We ran HSE06-D3(BJ)//r2SCAN+rVV10 with a ωB97M-V cluster correction on the reaction O-ZnCl* + H2O → O-Zn(OH)* + HCl (co-reactant's ligand exchange; following O-H* + ZnCl2 → O-ZnCl* + HCl; the grafted Zn is bonded to one O and one OH of the surface) on α-cristobalite SiO$_{2}$(101) slab with 4.9 single Si–OH groups per square nanometer of surface (slab area 1.63 nm² per cell) (remark: not checked against measurements) and found that its energy change on reactant adsorption (adsorbed minus separated) is -1.01 eV, its reaction energy with reactants and products at infinite separation is 0.92 eV, its net energy change for adsorption plus surface reaction, starting from separated reactants and excluding product desorption is 0.54 eV and its desorption energy of the gas-phase product is 0.38 eV.
When the reaction O-H* + SnMe(NMe2)3 → O-SnMe(NMe2)2* + HNMe2 (first ligand exchange) on amorphous InGaZnO4 with 6.9 OH per nm² (1.16 nm² cell) is calculated with RPBE//r2SCAN+rVV10 (remark: not checked against measurements; one patch of a glass that a learned potential made), the energy change on reactant adsorption (adsorbed minus separated) is 0.18 eV, the reaction energy with reactants and products at infinite separation is -0.75 eV, the net energy change for adsorption plus surface reaction, starting from separated reactants and excluding product desorption is -0.67 eV and the desorption energy of the gas-phase product is -0.07 eV.
We ran HSE06-D3(BJ)//r2SCAN+rVV10 on the etch step (*Si)(*SiH)2SiI + I(g) → (*SiH)2SiI2 + *Si• (I• breaking the Si-Si back bond) on Si(110) with one H on each top Si atom (1.25 nm^2 surface supercell) (remark: not checked against measurements; without the halogen atom's spin-orbit coupling) and found that its energy of adsorption before the reaction step (negative if bound) is -0.58 eV and its reaction energy from the separated reactants to the product is -0.46 eV.
When the etch step SF6(g) → F (on 2 Zr) + SF5 (on 1 O and 1 Zr) (SF6 breaking its S-F bond) on unmodified (001) face of monoclinic-phase ZrO$_{2}$ (1.07 nm^2 surface supercell) is calculated with r2SCAN+rVV10 (remark: not checked against measurements; the surface is metastable, as it has a lower form), the energy of adsorption before the reaction step (negative if bound) is -0.44 eV and the reaction energy from the separated reactants to the product is -3.29 eV.
When the reaction Si-H* + AlCl3 → Si-AlCl2* + HCl (ligand exchange on a hydrogen-ended surface) on Si0.5Ge0.5(100)-(2×1), with one H on each dimer atom (1.22 nm² cell) is calculated with rev-vdW-DF2//r2SCAN+rVV10 (remark: not checked against measurements; one random arrangement of the alloy), the energy of adsorption before reaction, with negative values for bound states is -0.70 eV, the energy of the separated products relative to the separated reactants is 0.84 eV, the E$_{rxn}$ with the gaseous product still adsorbed, relative to the separated reactants is 0.35 eV and the desorption energy of the gaseous product is 0.49 eV.
We ran r2SCAN+rVV10 on the etch step CF4(g) → CF2 (on 1 N) + 2 F (each on 1 Al), with the surface's Al-N formed, and Al-N parted (CF4 breaking its C-F bond) on bare AlN(10-10) (0.93 nm² cell) (remark: not checked against measurements; crowded by its periodic images) and found that its energy change on adsorption of the intact reactant (negative if bound) is -0.38 eV and its reaction energy from separated reactants to product is -5.54 eV.
We ran rev-vdW-DF2//r2SCAN+rVV10 on the reaction O-H* + Y(MeCp)3 → O-Y(MeCp)2* + MeCpH (first ligand exchange) on hydroxylated α-Al$_{2}$O$_{3}$(0001) surface bearing 15.3 bridging OH per nm² (slab area 1.37 nm² per cell) (remark: not checked against measurements; a ligand has slipped in that state) and found that its energy change on reactant adsorption (adsorbed minus separated) is -0.88 eV.
We ran r2SCAN+rVV10 on the etch step *Ga + *AsH2 + HBr(g) → *Ga-Br + AsH3(g) (HBr turning AsH2 into AsH3; once the site has reacted with 2 HBr) on clean GaAs(110) surface (supercell cross-section 1.35 nm²) (remark: not checked against measurements) and found that its energy change on adsorption of the intact reactant (negative if bound) is -0.68 eV, its ΔE$_{rxn}$ with reactants and products at infinite separation is -0.16 eV, its reaction energy E$_{rxn}$ (separated reactants to separated products, best of the sites sampled) is -0.61 eV and its energy of reaction from infinitely separated reactants to surface-bound products prior to desorption is -1.19 eV.
We ran HSE06-D3(BJ)//r2SCAN+rVV10 on the reaction H2O → OH* + H* (dissociative adsorption) on bare WO$_{3}$(001) slab of the monoclinic polymorph (periodic surface cell, 1.08 nm²) (remark: not checked against measurements) and found that its energy of adsorption before reaction, with negative values for bound states is -1.01 eV, its reaction energy relative to the separated reactants is 0.33 eV and its reaction energy at the most stable site found, from separated reactants to product is 0.00 eV.
We ran RPBE//r2SCAN+rVV10 on the reaction O-H* + Sn(NEtMe)4 → O-Sn(NEtMe)3* + HNEtMe (first ligand exchange) on hydroxylated rutile SnO$_{2}$(110) with 4.7 terminal OH and 4.7 μ-OH per nm² (periodic surface cell, 1.29 nm²) (remark: not checked against measurements; other bonds change too; sensitive to the slab's thickness) and found that its energy of adsorption before reaction, with negative values for bound states is 0.76 eV, its energy of the separated products relative to the separated reactants is 0.19 eV, its E$_{rxn}$ with the gaseous product still adsorbed, relative to the separated reactants is 0.43 eV and its desorption energy of the gaseous product is -0.25 eV.
We ran HSE06-D3(BJ)//r2SCAN+rVV10 with a ωB97M-V cluster correction on the etch step (*Ge)SiCl3 + HCl(g) → *GeH + SiCl4(g) (HCl breaking the last Si-Ge back bond) on H-terminated Ge(111) (one H per surface Ge atom) (supercell cross-section 1.25 nm²) (remark: not checked against measurements) and found that its energy change on adsorption of the intact reactant (negative if bound) is -0.21 eV, its ΔE$_{rxn}$ with reactants and products at infinite separation is -0.19 eV, its energy of reaction from infinitely separated reactants to surface-bound products prior to desorption is -0.55 eV and its desorption energy of the gas-phase product is 0.36 eV.
When the reaction O-SnCl3* + H2O → O-SnCl2(OH)* + HCl (co-reactant's ligand exchange; following O-H* + SnCl4 → O-SnCl3* + HCl; the grafted Sn is bonded to one O and one OH of the surface) on hydroxylated bixbyite In$_{2}$O$_{3}$(111) with 3.4 bridging OH/nm² (periodic surface cell, 1.78 nm²) is calculated with RPBE//r2SCAN+rVV10 (remark: not checked against measurements), the energy of adsorption before reaction, with negative values for bound states is -0.46 eV, the energy of the separated products relative to the separated reactants is 0.52 eV, the E$_{rxn}$ with the gaseous product still adsorbed, relative to the separated reactants is 0.38 eV and the desorption energy of the gaseous product is 0.14 eV.
We ran RPBE//r2SCAN+rVV10 on the reaction N-SiH(NMe2)2* + NH2 → N-SiH(NH2)(NMe2)* + NMe2 (ligand's substitution by a radical; following N-H* + SiH(NMe2)3 → N-SiH(NMe2)2* + HNMe2; the grafted Si is bonded to one NH of the surface) on β-Si3N4(0001) with 6.0 NH2 and 6.0 NH per nm² (1.50 nm² cell) (remark: not checked against measurements; an electron probably moves on adsorption; the surface has already gained unpaired spins) and found that its energy of adsorption before reaction, with negative values for bound states is -0.10 eV.
When the reaction N2H4 → NHNH2* + H* (dissociative adsorption) on clean Ti(0001) (periodic surface cell, 1.19 nm²) is calculated with rev-vdW-DF2//r2SCAN+rVV10 (remark: not checked against measurements; its electronic state is in doubt; may bind too weakly, as it quenches the slab's magnetism in r2SCAN+rVV10; r2SCAN+rVV10's magnetism here may be an artefact), the energy of adsorption before reaction, with negative values for bound states is -1.64 eV.
We ran HSE06-D3(BJ)//r2SCAN+rVV10 on the ligand transfer F* + SnCl2 → Cl* + SnFCl, which hands Cl to a top Zn atom (originally bonded to 4 F and 1 O) on fluorinated hexagonal wurtzite (P6_3mc) ZnO(10-10) with 11.9 F/nm² (1.34 nm^2 surface supercell) (remark: not checked against measurements; the surface is metastable, as it has a lower form) and found that its energy of adsorption before the reaction step (negative if bound) is -1.37 eV, its ΔE (separated reactants → separated products) is -0.36 eV, its energy change from the separated reactants to the products as adsorbed, desorption not included is -1.79 eV and its product desorption energy is 1.44 eV.
When the reaction PH3(g) + Cl* → PH2* + HCl(g) (exchange with a surface group; the molecule's H atom bonds to the surface group's Cl atom, and the rest of the molecule stays on the surface) at a surface Ga atom on otherwise clean GaP(001) 2×4 surface with mixed dimers (H adsorbed on a neighboring P atom, simulation cell of 2.36 nm²) is calculated with RPBE//r2SCAN+rVV10 (remark: not checked against measurements), the energy change on reactant adsorption (adsorbed minus separated) is -0.21 eV, the reaction energy with reactants and products at infinite separation is 0.81 eV, the net energy change for adsorption plus surface reaction, starting from separated reactants and excluding product desorption is 0.72 eV and the desorption energy of the gas-phase product is 0.09 eV.
When the reaction Ga(CH3)3(g) → Ga(CH3)2* + CH3* (dissociative adsorption; Ga(CH3)2 goes to the As atom and CH3 to the Ga atom) at two bonded surface atoms (bare Ga and bare As) on unpassivated clean In$_{0.5}$Ga$_{0.5}$As(110) surface (periodic surface cell, 1.46 nm²) is calculated with r2SCAN+rVV10 (remark: not checked against measurements; one random arrangement of the alloy), the energy of adsorption before reaction, with negative values for bound states is -1.05 eV and the reaction energy relative to the separated reactants is -1.34 eV.
We ran ωB97M-V//r2SCAN+rVV10 on the reaction Ga(CH3)3(g) → Ga(CH3)2* + CH3* (dissociative adsorption; Ga(CH3)2 goes to the N atom and CH3 to the Sc atom) at two bonded surface atoms (bare Sc and bare N) on unpassivated clean GaN(10-10) surface (periodic surface cell, 1.32 nm²) (remark: not checked against measurements) and found that its energy of adsorption before reaction, with negative values for bound states is -2.39 eV.
We ran RPBE//r2SCAN+rVV10 on the ligand transfer F* + Ga(CH3)3 → CH3* + GaF(CH3)2, which hands CH3 to a top Al atom (originally bonded to 6 F) on alpha-AlF$_{3}$ (01-12), 6-fold coordinated site (1.92 nm^2 surface supercell) (remark: not checked against measurements) and found that its energy of adsorption before the reaction step (negative if bound) is -0.21 eV, its ΔE (separated reactants → separated products) is 0.70 eV, its energy change from the separated reactants to the products as adsorbed, desorption not included is -0.44 eV and its product desorption energy is 1.14 eV.
We ran HSE06-D3(BJ)//r2SCAN+rVV10 on the reaction O-H* + MgCp2 → O-Mg(C5H5)* + CpH (first ligand exchange) on hydroxylated monoclinic HfO$_{2}$(001) with 7.6 bridging OH/nm² (periodic surface cell, 1.06 nm²) (remark: not checked against measurements) and found that its energy of adsorption before reaction, with negative values for bound states is -1.40 eV, its energy of the separated products relative to the separated reactants is -1.22 eV, its E$_{rxn}$ at the most stable site found (separated products vs. separated reactants) is -2.02 eV, its E$_{rxn}$ with the gaseous product still adsorbed, relative to the separated reactants is -1.83 eV and its desorption energy of the gaseous product is 0.61 eV.
We ran rev-vdW-DF2//r2SCAN+rVV10 on the reaction B2H6 → H* + B2H5* (dissociative adsorption) on clean TiN(100) (periodic surface cell, 1.16 nm²) (remark: not checked against measurements) and found that its energy of adsorption before reaction, with negative values for bound states is -0.45 eV and its reaction energy relative to the separated reactants is 0.82 eV.
We ran r2SCAN+rVV10 on the reaction InMe3 → InMe2* + Me* (dissociative adsorption) on molybdenum (110) surface with half a monolayer of oxygen adsorbed in three-fold hollows in a (2×1) pattern (periodic surface cell, 1.12 nm²) (remark: not checked against measurements) and found that its energy of adsorption before reaction, with negative values for bound states is -1.02 eV, its reaction energy relative to the separated reactants is -1.99 eV and its reaction energy at the most stable site found, from separated reactants to product is -2.15 eV.
When the reaction GaCl3(g) + H* → GaCl2* + HCl(g) (exchange with a surface group; the two bonds swap partners) at a surface Sn atom next to Ge on hydrogen-terminated Ge(001)-2×1 surface (periodic surface cell, 2.56 nm²) is calculated with RPBE//r2SCAN+rVV10 (remark: not checked against measurements), the energy of adsorption before reaction, with negative values for bound states is 0.00 eV, the energy of the separated products relative to the separated reactants is 0.05 eV, the E$_{rxn}$ with the gaseous product still adsorbed, relative to the separated reactants is 0.11 eV and the desorption energy of the gaseous product is -0.06 eV.
We ran r2SCAN+rVV10 on the etch step CF4(g) → CF3 (near the surface, with no covalent bond to it) + F (on 1 Ti) (CF4 breaking its C-F bond) on clean TiC(100) (1.21 nm^2 surface supercell) (remark: not checked against measurements) and found that its energy of adsorption before the reaction step (negative if bound) is -0.28 eV, its reaction energy from the separated reactants to the product is 1.01 eV and its E(lowest product found) − E(separated reactants) for the same dissociation (product bonding may differ from the equation) is 0.37 eV.